Calculated properties

| Formula | Space group | System | Theory | Total magnetic moment per atom [μB/atom] |
|---|---|---|---|---|
| Co (cobalt metal) | - | (110)-oriented slab, about 9 Å thick, with Fe for the outermost Co | PBEsol | 1.99 |
| Co$_{3}$Pt | Pm$\bar{3}$m, #221 | - | r2SCAN | 1.55 |